First-principles data

crystal	symmetry	system	functional	remark	E$_{f}$ [eV]
ordered Ge$_{0.5}$SiSn$_{0.5}$C	No. 156	neutral Sn vacancy (V$_{Sn}$), 24-atom host supercell, chemical potentials taken from the elemental phases	PET-OMat-S (machine-learned potential)	-	3.55
GeSi5N8	I-4	neutral Ge-on-Si antisite (site 1 of 2), 28-atom cell, from the pure elements	PBEsol+D3(BJ)	doubtful: it includes the strain energy of another functional's geometry	2.49
GeSi$_{5}$	No. 119	neutral Ge vacancy (V$_{Ge}$), Ge-rich limit, 30-atom supercell	RPBE	doubtful: it includes the strain energy of another functional's geometry	2.98
C$_{2}$PbSi	No. 156	neutral Si vacancy (V$_{Si}$) (site 2 of 3), 36-atom host supercell, chemical potentials taken from the elemental phases	DFT (PBEsol)	-	6.25
NbTiS4	P-6m2	neutral Ti-on-Nb antisite, 24-atom cell, from the pure elements	SCAN	doubtful: it includes the strain energy of another functional's geometry	-0.42
Cl$_{4}$Hf	No. 2	neutral Hf vacancy (V$_{Hf}$), Cl-rich limit, 30-atom supercell	PET-OMat-S+D3(BJ) (machine-learned potential)	-	-0.25
ordered WS$_{0.25}$Se$_{1.75}$	No. 156	neutral antisite S on the W sublattice (S$_{W}$) (site 1 of 4), 36-atom host supercell, chemical potentials taken from the elemental phases	optB88-vdW	doubtful: it includes the strain energy of another functional's geometry	4.74
BaP$_{2}$Ru$_{2}$	No. 139	neutral B interstitial (B$_{i}$), 25-atom host supercell, chemical potentials taken from the elemental phases	DFT (PBE)	doubtful: it includes the strain energy of another functional's geometry	1.53